* C20H18O8 (P-1): r2SCAN+rVV10 distance to the convex hull 277 meV atom⁻¹, cohesive energy E_c 5.06 eV atom⁻¹, density 1.60 g/cm3